First-principles data

Q: What does r2SCAN+SOC give for the point defect As_Si (site 1 of 2) in AgCaLaSi3 (No. 69) (1 in 12) (remark: doubtful: it includes the strain energy of another functional's geometry)?
A: The energy of substitution is -0.19 eV.

Task: estimate the DFT-HSE06 result for the point defect Pb_Cu in CaCu2O3 (No. 59) (1 in 16) (remark: doubtful: it includes the strain energy of another functional's geometry).
Answer: energy of substitution 0.10 eV

Q: What does PET-OMat-S (machine-learned potential) give for the point defect Ru_Nb in Nb2O5 (No. 2) (1 in 8)?
A: The energy of substitution is 6.55 eV.

Task: estimate the BEEF-vdW result for the point defect Au_Fe in L12 Fe3Pt (No. 221) (1 in 24) (remark: doubtful: it includes the strain energy of another functional's geometry).
Answer: energy of substitution 0.47 eV

Task: estimate the r2SCAN+SOC result for Al substituting for Ge in Ti2Co3Ge (P63/mmc) (1 in 6) (remark: doubtful: it includes the strain energy of another functional's geometry).
Answer: energy of substitution 0.28 eV

Task: estimate the DFT-r2SCAN result for F substituting for O (site 3 of 4) in MgZnO2 (Cmmm) (1 in 12).
Answer: energy of substitution 1.35 eV

Task: estimate the PET-OMAD-S (machine-learned potential) result for Hf substituting for Zn in ilmenite-type ZnGeO3 (R-3) (1 in 8).
Answer: energy of substitution -2.66 eV

Task: estimate the r2SCAN+rVV10+SOC result for the point defect Bi_Se in AlCuSeTe (No. 24) (1 in 8).
Answer: energy of substitution 2.46 eV

Q: What does DFT-r2SCAN give for the point defect Sn_As in AsPRu (No. 10) (1 in 8)?
A: The energy of substitution is 1.83 eV.

Q: What does DFT-PBEsol give for Ga substituting for Ge (6-fold site) in U3Cu4Ge4 (C2/m) (1 in 12)?
A: The energy of substitution is 0.28 eV.

Q: What does DFT-PBEsol give for Se substituting for Te (next to 3 Cd and 1 Zn) in Cd5ZnTe6 (I222) (1 in 12)?
A: The energy of substitution is -0.29 eV.

Q: What does DFT-PBEsol give for the point defect Ir_Co in Al5CoTa (No. 123) (1 in 4)?
A: The energy of substitution is -0.56 eV.

Q: What does SevenNet-0+D3(BJ) (machine-learned potential) give for the point defect Ga_Zn (site 1 of 3) in CdSe6Zn5 (No. 21) (1 in 10)?
A: The energy of substitution is 0.26 eV.

Q: What does MACE-MPA-0+D3(BJ) (machine-learned potential) give for the point defect As_S (site 3 of 3) in CdMgSSe (No. 156) (1 in 9)?
A: The energy of substitution is 2.38 eV.

Q: What does DFT-HSE06 give for the point defect Pb_Cu in CuInTe2 (No. 122) (1 in 8) (remark: doubtful)?
A: The energy of substitution is 1.86 eV.

Q: What does DFT-r2SCAN give for the point defect Pb_Ti in cubic Laves phase Co2Ti (1 in 8)?
A: The energy of substitution is 2.18 eV.

Task: estimate the DFT-PBEsol result for the point defect Au_Pt in Ge2LaMgPt (No. 119) (1 in 5).
Answer: energy of substitution 0.71 eV

Q: What does DFT-PBEsol give for the point defect Si_Al in AlCu6Ti (No. 25) (1 in 4)?
A: The energy of substitution is 0.63 eV.

Task: estimate the DFT-PBEsol result for the point defect Co_Nb in NbS (No. 164) (1 in 18).
Answer: energy of substitution 1.47 eV

Task: estimate the DFT-HSE06 result for the point defect Si_As (site 2 of 3) in Al3As3In4P4 (No. 8) (1 in 9) (remark: doubtful: it includes the strain energy of another functional's geometry).
Answer: energy of substitution 1.99 eV

Task: estimate the DFT-HSE06 result for the point defect Hf_Ti (site 2 of 2) in Ca3LaO12Ti4 (No. 6) (1 in 8) (remark: doubtful: it includes the strain energy of another functional's geometry).
Answer: energy of substitution -0.46 eV

Q: What does DFT (LDA) give for Ge substituting for Al (10-fold site) in FeAl3Si2 (Pbcn) (1 in 12)?
A: The energy of substitution is 0.61 eV.

Q: What does DFT (LDA) give for the point defect Sb_As in AsSc4Te3 (No. 65) (1 in 4) (remark: doubtful: it includes the strain energy of another functional's geometry)?
A: The energy of substitution is 1.05 eV.

Task: estimate the DFT-r2SCAN result for the point defect Pt_Mn in Ba3Mn2O9W (No. 164) (1 in 4).
Answer: energy of substitution 4.51 eV

Q: What does r2SCAN+rVV10 give for the point defect Cu_Co in Co2Fe7Ni4Pt (No. 10) (1 in 4) (remark: doubtful: it includes the strain energy of another functional's geometry)?
A: The energy of substitution is 0.23 eV.

Q: What does DFT-r2SCAN give for the point defect In_Cd in chalcopyrite As2CdGe (No. 122) (1 in 10) (remark: doubtful)?
A: The energy of substitution is 0.44 eV.

Task: estimate the SevenNet-l3i5 (machine-learned potential) result for the point defect Pb_Sn (site 3 of 8) in Ge7SiSn8 (No. 1) (1 in 16).
Answer: energy of substitution 0.48 eV

Task: estimate the SOGGA result for the point defect Sn_Mg (next to 10 Mg and 2 Ni) in Mg5Ni (No. 189) (1 in 30) (remark: doubtful).
Answer: energy of substitution -0.78 eV

Q: What does SG4 give for Na substituting for Sc in CrB-type ScSi (Cmcm) (1 in 14) (remark: doubtful: it includes the strain energy of another functional's geometry)?
A: The energy of substitution is 2.72 eV.

Task: estimate the DFT-r2SCAN result for As substituting for Sn (site 2 of 6) in Sn3GeSi2 (Cm) (1 in 18) (remark: doubtful: the k-mesh, or the interpolation on it, may be too coarse).
Answer: energy of substitution 0.47 eV

Task: estimate the DFT-HSE06 result for the point defect As_Se in alpha-CuInSe2 (1 in 16) (remark: doubtful: it includes the strain energy of another functional's geometry).
Answer: energy of substitution 1.62 eV

Task: estimate the DFT-r2SCAN result for the point defect Cl_N in Mn7N2Pd (No. 123) (1 in 8) (remark: doubtful).
Answer: energy of substitution 3.01 eV